First-principles data

According to PBEsol + a Boltzmann size-effect model, MoPt2 in Immm ((001) top surface, current along [100], single crystal with fully diffuse surfaces) (remark: not checked against measurements; its bulk resistivity comes from a calculation that missed its lab check; the lattice has imaginary phonons at 295 K in one or more functionals) has a resistivity of a 5 nm wide square wire at 295 K of 15.5 micro-ohm cm, a resistivity of a 10 nm wide square wire at 295 K of 11.9 micro-ohm cm and a resistivity of a 20 nm wide square wire at 295 K of 10.1 micro-ohm cm.